{"formula": "m-HfO₂", "case": "tin-strontium pair (Sn_Hf–Sr_Hf), charge -1, spin 1/2, about C1 symmetry, nucleus: Hf with 7 O at 2.03 to 2.29 Å, 2.14 Å from the atom with the most spin", "xc": "DD-PBE0 on HSE06 geometries", "remark": "this charge is never the stable one", "net spin on the atom (in its Voronoi cell) [electrons]": 0.000}